Computed values

Q: What does SCAN give for GaCd$_{2}$AgO$_{4}$ (space group Ama2, orthorhombic) (remark: doubtful: it includes the strain energy of another functional's geometry)?
A: The ΔE relative to the I$\bar{4}$2m configuration is 43.71 meV/atom.